First-principles data

Ca₃Ag₂Ge₄ in C2/m by DFT (PBEsol) -> density of states within about 0.2 eV of the Fermi level 0.387 states/eV per atom
L12 TiIr₃(311) surface, 6.9 Å film by DFT (PBEsol) -> calculated band gap 0.0 eV
Mg₅MnS₆ in C2/m, Fe_Mn, 1 in 4 by DFT (PBEsol) -> net spin moment of the cell 19 μB, largest spin moment on one atom 4.323 μB
ScHfCuGa in F-43m by rMS-RPBEl -> density of states within about 0.2 eV of the Fermi level 0.981 states/eV per atom, mean Fermi velocity 2.036 10⁵ m/s, largest spin moment on one atom 0.000 μB